Computed values

Q: What does transition-state theory on HSE06-D3(BJ)//r²SCAN+rVV10 give for the reaction O-Zr(C5H5)(NMe2)2* + H2O2 → O-Zr(C5H5)(NMe2)(OOH)* + HNMe2 (co-reactant's ligand exchange; following O-H* + ZrCp(NMe2)3 → O-Zr(C5H5)(NMe2)2* + HNMe2; the grafted Zr is bonded to one O of the surface) on α-cristobalite SiO2(101) at a hydroxyl coverage of 4.9 nm⁻² (one OH per silanol Si) (periodic cell with a 1.63 nm² cross section) (remark: r2SCAN+rVV10 missed its lab check on barriers; a barrierless path may exist; a lower path may exist)?
A: The log10(r/s⁻¹) per free site from the gas at 1 Torr and 100 °C is 4.2, the log10(r/s⁻¹) per free site from the gas at 1 Torr and 200 °C is 3.5, the log10(r/s⁻¹) per free site from the gas at 1 Torr and 300 °C is 3.0 and the log10(r/s⁻¹) per free site from the gas at 1 Torr and 400 °C is 2.6.